CaF2 (Fm-3m)
functional: DFT-PBEsol
polycrystalline shear modulus in the Voigt-Reuss-Hill approximation: 42.07 GPa
Hill-averaged Young's modulus: 108.8 GPa
C11: 166.0 GPa
C12: 48.18 GPa
C44: 33.50 GPa
measured: shear modulus 41.8 GPa (fluorite, isotropic polycrystal average), Young's modulus 111 GPa (polycrystal), C11 165.8 GPa (single crystal, 273.1 K), C12 43.98 GPa (single crystal, 298 K), C44 33.9 GPa (fluorite, single crystal, 298 K)

Ca1 Sb2 Zn2 (P3̄m1), 3 GPa
functional: DFT-PBEsol
softest optical mode frequency at q = 0 (negative if unstable): 45.04 cm⁻¹

Ag1 Cu1 Ti2 (P3m1), at the lattice parameters of AgCuAl₂
functional: DFT-r2SCAN
mean nearest-neighbour distance: 2.646 Å
mean distance d_avg of the 12 nearest atoms from the Ti site: 2.783 Å

ordered Sc₀.₂₅In₀.₂₅Al₀.₅N (P4mm)
functional: GW (G₀W₀@PBE)
calculated smallest direct gap: 2.063 eV